Relaxed structures from a DFT study of the reaction O-H* + HfCp(NMe2)3 → O-Hf(C5H5)(NMe2)2* + HNMe2 (first ligand exchange) on hydroxylated hexagonal La2O3(0001), with 10.0 OH per nm²

They can include metastable forms, forms that only their symmetry keeps from distorting, and reference structures, such as a clean host or a free molecule. Many lattices were held, and may come from another functional. Learned potentials proposed many of the starting structures, and made any amorphous part.

A slab (9 C, 28 H, 1 Hf, 36 La, 2 N and 60 O atoms), relaxed in r2SCAN+rVV10 with the first 45 atoms held:
136
Lattice="11.7859 0 0 -5.893 10.2069 0 0 0 30" pbc="T T F"
O 1.963 1.134 6
O 5.891 1.134 6
O 9.82 1.134 6
O -0.001 4.536 6
O 3.927 4.536 6
O 7.856 4.536 6
O -1.966 7.938 6
O 1.963 7.938 6
O 5.891 7.938 6
La -0.001 2.267 6.603
La 3.928 2.267 6.603
La 7.856 2.267 6.603
La -1.965 5.67 6.603
La 1.963 5.67 6.603
La 5.892 5.67 6.603
La -3.93 9.072 6.603
La -0.001 9.072 6.603
La 3.928 9.072 6.603
O 3.926 0 8.106
O 7.855 0 8.106
O 11.784 0 8.106
O 1.962 3.402 8.106
O 5.891 3.402 8.106
O 9.82 3.402 8.106
O -0.002 6.805 8.106
O 3.926 6.805 8.106
O 7.855 6.805 8.106
La 1.96 1.131 9.585
La 5.888 1.131 9.585
La 9.817 1.131 9.585
La -0.005 4.533 9.585
La 3.924 4.533 9.585
La 7.853 4.533 9.585
La -1.969 7.936 9.585
La 1.96 7.936 9.585
La 5.888 7.936 9.585
O -0.004 2.265 10.241
O 3.924 2.265 10.241
O 7.853 2.265 10.241
O -1.968 5.668 10.241
O 1.96 5.668 10.241
O 5.889 5.668 10.241
O -3.933 9.07 10.241
O -0.004 9.07 10.241
O 3.924 9.07 10.241
O 5.891 1.039 12.023
O 9.881 1.141 12.036
O 4.003 4.559 12.045
O 5.921 7.95 11.964
O 1.869 1.181 12.067
O 7.818 4.563 12.094
O -1.96 7.917 12.129
O 1.892 7.877 12.111
O -0.011 4.575 12.296
La 3.92 2.234 12.688
La 7.877 2.217 12.672
La 5.879 5.772 12.727
La 3.937 9.042 12.734
La -3.974 9.113 12.728
La -0.004 9.066 12.667
La -0.039 2.273 12.787
La -2.065 5.645 12.775
La 2.091 5.64 12.766
O 4.083 7.012 14.144
O 5.935 2.794 14.186
O 9.324 3.15 14.301
O -4.027 7.353 14.335
O 8.104 0.066 14.416
O 3.645 0.324 14.417
O 2.657 3.324 14.381
O 5.563 9.785 14.378
H 5.924 3.669 14.666
O -0.107 8.681 15.031
O 1.677 5.925 15.13
O 5.994 5.175 15.244
O -1.777 5.786 15.166
O 0.165 2.313 15.279
La 5.885 0.813 15.702
La 9.894 1.216 15.689
La 5.899 7.777 15.698
La 3.749 4.795 15.838
La 2.199 1.468 15.898
La 8.133 4.468 15.957
La -2.133 7.962 15.955
La 1.951 8.058 15.951
La 0.013 4.596 16.091
O 7.66 2.151 16.673
O 4.425 2.529 16.736
O -4.323 9.413 16.731
O 3.987 6.78 17.164
O -1.753 3.527 17.313
O 7.898 6.585 17.261
O -0.037 6.862 17.275
O 3.63 9.6 17.28
O 1.947 3.703 17.376
O -1.56 9.872 17.459
H 7.523 1.993 17.645
H 4.428 2.506 17.7
H -4.106 9.23 17.653
O 1.07 9.633 17.693
H 3.977 7.465 17.844
H -0.224 0.391 17.853
H 0.126 9.499 17.924
H 9.974 2.881 18.047
H 7.836 6.546 18.22
H -0.053 7.052 18.218
H 4.079 0.118 18.268
H 2.072 3.739 18.329
H 0.351 1.967 18.481
C -0.193 1.037 18.734
Hf 2.729 10.142 18.954
H 6.807 3.679 19.102
H 2.236 6.945 19.147
N 10.262 1.307 19.236
H 8.552 3.407 19.269
N 7.365 1.666 19.441
H 5.254 1.954 19.419
H 0.431 0.503 19.482
C 7.579 3.084 19.638
H 5.782 0.309 19.818
C 2.487 7.735 19.845
H 4.72 7.765 19.795
C 6.039 1.364 19.938
C 3.792 8.166 20.183
H -1.029 3.103 20.276
C 10.4 2.075 20.464
H 0.491 8.429 20.546
C 1.569 8.517 20.585
H 7.501 3.383 20.699
H 5.931 1.611 21.01
H 9.454 2.141 21.002
H -0.647 1.612 21.143
C 3.677 9.212 21.128
C 2.303 9.424 21.383
H 4.497 9.753 21.575
H 1.886 10.17 22.046

A slab (9 C, 28 H, 1 Hf, 36 La, 2 N and 60 O atoms), relaxed in r2SCAN+rVV10 with the first 45 atoms held:
136
Lattice="11.7859 0 0 -5.893 10.2069 0 0 0 30" pbc="T T F"
O 1.963 1.134 6
O 5.891 1.134 6
O 9.82 1.134 6
O -0.001 4.536 6
O 3.927 4.536 6
O 7.856 4.536 6
O -1.966 7.938 6
O 1.963 7.938 6
O 5.891 7.938 6
La -0.001 2.267 6.603
La 3.928 2.267 6.603
La 7.856 2.267 6.603
La -1.965 5.67 6.603
La 1.963 5.67 6.603
La 5.892 5.67 6.603
La -3.93 9.072 6.603
La -0.001 9.072 6.603
La 3.928 9.072 6.603
O 3.926 0 8.106
O 7.855 0 8.106
O 11.784 0 8.106
O 1.962 3.402 8.106
O 5.891 3.402 8.106
O 9.82 3.402 8.106
O -0.002 6.805 8.106
O 3.926 6.805 8.106
O 7.855 6.805 8.106
La 1.96 1.131 9.585
La 5.888 1.131 9.585
La 9.817 1.131 9.585
La -0.005 4.533 9.585
La 3.924 4.533 9.585
La 7.853 4.533 9.585
La -1.969 7.936 9.585
La 1.96 7.936 9.585
La 5.888 7.936 9.585
O -0.004 2.265 10.241
O 3.924 2.265 10.241
O 7.853 2.265 10.241
O -1.968 5.668 10.241
O 1.96 5.668 10.241
O 5.889 5.668 10.241
O -3.933 9.07 10.241
O -0.004 9.07 10.241
O 3.924 9.07 10.241
O 5.877 1.053 12.008
O 1.886 1.16 12.03
O 9.899 1.186 12.039
O 5.886 7.937 11.964
O 3.969 4.577 12.113
O 7.782 4.572 12.096
O -1.908 7.868 12.118
O 1.943 7.909 12.133
O -0.006 4.547 12.221
La 3.898 2.221 12.672
La 7.855 2.211 12.687
La -2.053 5.621 12.748
La 2.024 5.639 12.747
La 5.885 5.784 12.736
La -3.955 9.066 12.723
La -0.002 9.079 12.658
La 3.987 9.121 12.741
La 0.003 2.253 12.806
O 5.843 2.788 14.207
O -5.703 9.944 14.223
O 2.424 3.173 14.289
O 9.208 3.231 14.331
O -4.034 7.126 14.304
O 4.058 7.306 14.313
O 3.633 0.116 14.357
O 8.167 0.231 14.386
H 5.864 3.661 14.683
O 0.036 8.704 14.989
O -1.638 5.827 15.127
O 1.701 5.834 15.122
O 5.837 5.195 15.248
O -0.08 2.389 15.53
La 1.884 1.186 15.617
La 5.843 0.792 15.77
La 3.648 4.584 15.834
La 8.068 4.723 15.787
La 5.896 7.787 15.765
La 9.611 1.437 15.885
La -2.001 7.995 15.893
La 2.114 8.035 15.86
La 0.019 4.679 16.276
O 3.981 2.211 16.68
O 7.374 2.508 16.715
O 4.393 9.476 16.756
O -4.088 9.359 16.887
O 3.913 6.677 17.172
O 7.906 6.644 17.309
O -0.022 6.956 17.288
O -1.962 3.675 17.415
O 1.673 9.956 17.361
O -1.148 9.647 17.542
H 7.497 2.192 17.619
H 4.033 2.338 17.65
H 3.983 9.326 17.617
O 2.019 4.173 17.665
H -4.065 8.824 17.688
H -0.164 7.572 18.016
H 0.98 9.787 18.017
H -1.874 10.13 17.95
H 3.739 6.613 18.119
H 0.031 1.904 18.319
H 9.471 3.625 18.308
H 5.976 3.655 18.31
H 7.959 6.496 18.259
H 4.858 4.949 18.78
C 5.331 4.023 19.124
H 1.472 6.727 19.068
H 5.716 1.429 19.3
C 0.461 2.062 19.302
H 2.045 0.508 19.417
N 4.338 3.026 19.515
Hf 2.382 3.736 19.488
C 1.53 1.343 19.877
C 5.009 1.853 20.033
H -0.689 3.823 20.049
H 5.983 4.293 19.973
C 1.988 6.815 20.028
H 2.705 7.655 19.961
C 0.082 3.08 20.211
H 4.297 1.063 20.279
N 2.653 5.574 20.359
H 1.243 7.106 20.79
H 5.59 2.085 20.942
C 1.793 1.896 21.16
C 0.893 2.961 21.37
C 3.366 5.667 21.616
H 4.145 6.447 21.579
H 2.556 1.566 21.851
H 3.863 4.719 21.854
H 0.849 3.598 22.243
H 2.698 5.918 22.458

A slab (9 C, 28 H, 1 Hf, 36 La, 2 N and 60 O atoms), relaxed in r2SCAN+rVV10 with the first 45 atoms held:
136
Lattice="11.7859 0 0 -5.893 10.2069 0 0 0 30" pbc="T T F"
O 1.963 1.134 6
O 5.892 1.134 6
O 9.82 1.134 6
O -0.001 4.536 6
O 3.927 4.536 6
O 7.856 4.536 6
O -1.966 7.938 6
O 1.963 7.938 6
O 5.892 7.938 6
La -0.001 2.267 6.603
La 3.928 2.267 6.603
La 7.856 2.267 6.603
La -1.965 5.67 6.603
La 1.963 5.67 6.603
La 5.892 5.67 6.603
La -3.93 9.072 6.603
La -0.001 9.072 6.603
La 3.928 9.072 6.603
O 3.927 0 8.106
O 7.855 0 8.106
O 11.784 0 8.106
O 1.962 3.403 8.106
O 5.891 3.402 8.106
O 9.82 3.403 8.106
O -0.002 6.805 8.106
O 3.927 6.805 8.106
O 7.855 6.805 8.106
La 1.96 1.131 9.585
La 5.888 1.131 9.585
La 9.817 1.131 9.585
La -0.005 4.533 9.585
La 3.924 4.533 9.585
La 7.853 4.533 9.585
La -1.969 7.936 9.585
La 1.96 7.936 9.585
La 5.888 7.936 9.585
O -0.004 2.265 10.241
O 3.924 2.265 10.241
O 7.853 2.265 10.241
O -1.968 5.668 10.241
O 1.96 5.668 10.241
O 5.889 5.668 10.241
O -3.933 9.07 10.241
O -0.004 9.07 10.241
O 3.924 9.07 10.241
O 5.878 1.048 12.025
O 1.896 1.161 12.04
O 9.891 1.177 12.045
O 5.881 7.925 11.958
O 3.968 4.572 12.099
O 7.777 4.572 12.071
O -1.914 7.884 12.117
O 1.942 7.911 12.121
O 0.005 4.563 12.287
La 3.901 2.227 12.678
La 7.862 2.228 12.68
La -2.069 5.633 12.738
La 5.884 5.773 12.728
La -3.966 9.075 12.74
La 0.001 9.067 12.651
La 0.001 2.242 12.802
La 2.052 5.657 12.773
La 3.989 9.108 12.751
O 5.873 2.825 14.173
O 6.026 9.832 14.219
O 2.469 3.198 14.33
O 9.196 3.276 14.338
O -4.052 7.134 14.288
O 4.04 7.302 14.324
O 3.64 0.132 14.418
O 8.121 0.294 14.428
H 5.858 3.685 14.672
O 0.046 8.687 14.999
O -1.681 5.885 15.087
O 1.75 5.84 15.158
O -0.107 2.313 15.332
O 5.818 5.203 15.259
La 5.899 0.812 15.687
La 1.943 1.298 15.728
La 5.894 7.82 15.7
La 8.045 4.727 15.806
La 9.612 1.448 15.884
La 3.665 4.573 15.917
La -1.987 8.008 15.897
La 2.065 8.021 15.987
La -0.016 4.612 16.08
O 4.128 2.22 16.652
O 7.414 2.496 16.737
O 4.272 9.4 16.735
O -4.04 9.415 16.928
O -0.01 6.873 17.207
O -1.931 3.737 17.332
O 3.845 6.626 17.304
O -3.867 6.701 17.312
O 1.775 3.585 17.359
O 1.38 9.906 17.493
H 4.38 2.057 17.592
H 4.139 9.124 17.649
H 7.511 2.302 17.693
H -4.07 8.778 17.653
O -1.213 9.701 17.704
H -2.097 10.045 17.891
H -0.069 7.181 18.113
H 9.576 3.615 18.243
H 7.954 6.485 18.249
H 1.991 3.443 18.285
H 3.93 6.56 18.261
H 9.305 0.528 18.426
H 4.52 3.769 18.847
Hf 6.297 0.049 19.128
H 6.246 3.414 19.096
C 9.242 1.105 19.349
H 2.863 2.039 19.251
H 9.904 1.987 19.275
N 4.976 1.762 19.357
C 5.242 3.18 19.455
H 1.5 7.285 19.482
N 7.867 1.447 19.623
H -1.189 7.489 19.728
H 3.375 0.445 19.803
C 3.631 1.508 19.845
H 9.697 0.476 20.143
C 0.962 7.977 20.119
C -0.447 8.082 20.248
H 5.142 3.568 20.484
H 8.34 3.178 20.768
H 3.498 1.832 20.892
C 7.839 2.196 20.864
C 1.545 8.93 20.989
H 2.604 9.109 21.119
H 6.819 2.375 21.204
C -0.724 9.085 21.204
H -1.705 9.395 21.533
H 8.369 1.661 21.676
C 0.502 9.606 21.661
H 6.518 0.194 22.382

A slab (9 C, 28 H, 1 Hf, 36 La, 2 N and 60 O atoms), relaxed in r2SCAN+rVV10 with the first 45 atoms held:
136
Lattice="11.7859 0 0 -5.893 10.2069 0 0 0 30" pbc="T T F"
O 1.963 1.134 6
O 5.892 1.134 6
O 9.82 1.134 6
O -0.001 4.536 6
O 3.927 4.536 6
O 7.856 4.536 6
O -1.966 7.938 6
O 1.963 7.938 6
O 5.892 7.938 6
La -0.001 2.267 6.603
La 3.928 2.267 6.603
La 7.856 2.267 6.603
La -1.965 5.67 6.603
La 1.963 5.67 6.603
La 5.892 5.67 6.603
La -3.93 9.072 6.603
La -0.001 9.072 6.603
La 3.928 9.072 6.603
O 3.926 0 8.106
O 7.855 0 8.106
O 11.784 0 8.106
O 1.962 3.402 8.106
O 5.891 3.402 8.106
O 9.82 3.402 8.106
O -0.002 6.805 8.106
O 3.926 6.805 8.106
O 7.855 6.805 8.106
La 1.96 1.131 9.585
La 5.888 1.131 9.585
La 9.817 1.131 9.585
La -0.005 4.533 9.585
La 3.924 4.533 9.585
La 7.853 4.533 9.585
La -1.969 7.936 9.585
La 1.96 7.936 9.585
La 5.888 7.936 9.585
O -0.004 2.265 10.241
O 3.924 2.265 10.241
O 7.853 2.265 10.241
O -1.968 5.668 10.241
O 1.96 5.668 10.241
O 5.889 5.668 10.241
O -3.933 9.07 10.241
O -0.004 9.07 10.241
O 3.924 9.07 10.241
O 5.877 1.06 12.012
O 1.886 1.151 12.025
O 9.899 1.193 12.047
O 5.883 7.931 11.965
O 3.962 4.572 12.12
O 7.783 4.57 12.08
O -1.903 7.866 12.118
O 1.945 7.919 12.128
O -0.006 4.547 12.235
La -0.003 9.084 12.649
La 3.889 2.213 12.678
La 7.855 2.221 12.693
La 2.024 5.65 12.742
La 5.887 5.773 12.73
La -3.949 9.06 12.726
La 3.992 9.128 12.737
La 0.015 2.248 12.817
La -2.06 5.623 12.755
O 5.824 2.804 14.206
O -5.693 9.913 14.217
O 2.406 3.138 14.302
O -4.026 7.086 14.288
O 4.045 7.306 14.297
O 3.628 0.102 14.362
O 8.152 0.278 14.402
O 9.16 3.258 14.372
H 5.873 3.671 14.691
O 0.058 8.712 14.977
O -1.618 5.842 15.132
O 1.717 5.819 15.116
O 5.835 5.204 15.263
O -0.112 2.364 15.485
La 1.865 1.165 15.655
La 5.886 7.782 15.722
La 5.87 0.805 15.753
La 3.644 4.557 15.829
La 8.068 4.765 15.818
La 9.572 1.464 15.925
La -1.953 8.01 15.888
La 2.117 8.023 15.864
La 0.029 4.653 16.249
O 4.005 2.202 16.635
O 4.378 9.465 16.724
O 7.306 2.576 16.754
O -4.06 9.275 16.812
O 3.919 6.654 17.158
O 0.072 6.971 17.252
O -1.964 3.692 17.426
O -3.851 6.681 17.38
O 1.697 9.968 17.352
H -4.032 8.608 17.516
H 3.997 2.039 17.586
O 1.992 4.028 17.606
H 3.954 9.339 17.582
O -1.142 9.713 17.553
H 7.445 2.367 17.686
H 1.006 9.835 18.017
H -1.951 10.035 17.967
H 3.838 6.601 18.114
H -0.06 7.494 18.05
H 0.296 0.395 18.233
H 7.982 6.453 18.314
H -2.105 3.727 18.377
H 5.262 4.245 18.368
H -0.036 2.133 18.471
C 0.365 1.229 18.948
C 4.786 3.99 19.308
N 1.738 1.436 19.403
H 5.1 1.782 19.439
Hf 2.272 3.425 19.405
H -3.802 9.561 19.413
H 1.017 6.111 19.497
H -0.308 0.99 19.79
C 4.712 2.696 19.875
C 2.232 0.24 20.051
H -0.618 5.903 20.122
H 4.068 5.965 20.083
C 4.167 4.894 20.209
H 3.298 0.319 20.275
C 0.443 5.669 20.319
N 0.677 4.244 20.396
H 1.7 0.037 20.997
C 4.071 2.808 21.138
C 3.743 4.163 21.346
H 0.722 6.188 21.255
H -1.122 3.751 21.396
C -0.029 3.638 21.5
H 0.19 2.568 21.559
H 3.86 1.994 21.818
H 3.228 4.571 22.205
H 0.245 4.093 22.47
